{"formula": "rhombohedral SbFeO3", "sg": "R3c", "xc": "LDA", "remark": "not the ground state", "density of states within about 0.2 eV of the Fermi energy [states/eV per atom]": 0.749, "spin polarization near the Fermi level [%]": -46.87, "highest spin magnetic moment among all atomic sites [μB]": 3.557}